Q: What does r²SCAN give for LiCo6P4 [P-6m2]?
A: The largest atomic moment is 0.64 μB, the magnetisation is 0.00 T, the size of the spin polarisation at Fermi level is 0.00 % and the lead of parallel spins over the best other order is -9 meV per magnetic atom.

Q: What does r²SCAN give for Fe₉Ni₂Pt₅ [P4/mmm, no. 123]?
A: The largest atomic moment is 3.17 μB, the magnetisation is 1.71 T, the size of the spin polarisation at Fermi level is 57 % and the lead of parallel spins over the best other order is 48 meV per magnetic atom.